DFT results

Compound & Space group & System & Method & Remark & Result \\
\hline
Ir2CoNiSi4 & Pm & +5.4% shear strain between [001] and [010] & DFT (PBE) & - & mean distance to the nearest neighbour 2.340 Å; shortest distance from Si to its first shell of neighbours 2.292 Å; longest distance from Si to its first shell of neighbours 2.841 Å \\
ScLaBiFeO6 & R3 & +1.5% uniaxial strain along [0001], other dimensions held & r2SCAN meta-GGA & not the ground state & mean distance to the nearest neighbour 2.084 Å; shortest distance from Sc to its first shell of neighbours 2.081 Å; longest distance from Sc to its first shell of neighbours 2.125 Å \\
indium germanate & Fd-3m & +2.4% uniaxial strain along [111], other dimensions held & DFT (PBE) & - & mean distance to the nearest neighbour 1.984 Å; shortest distance from Ge to its first shell of neighbours 1.909 Å; longest distance from Ge to its first shell of neighbours 1.957 Å \\
In2BAlN4 & I-4 & +2% biaxial strain in the (001) plane, other dimensions held & DFT (PBEsol) & - & mean distance to the nearest neighbour 1.807 Å; shortest distance from In to its first shell of neighbours 2.174 Å; longest distance from In to its first shell of neighbours 2.229 Å \\